Computed values

r2SCAN run on Fr2LiMnH6 [P-3m1] finished: largest local spin moment inside an integration sphere = 1.59 Bohr magnetons
r2SCAN + SOC run on Br6 Cu2 Te1 [R-3] finished: valence-band spin-splitting energy = 0.00 meV, linear spin-splitting coefficient for holes = 0.00 eV Å, spin-orbit-induced spin splitting in the conduction band = 0.00 meV, spin-splitting coefficient α_CB = 0.00 eV Å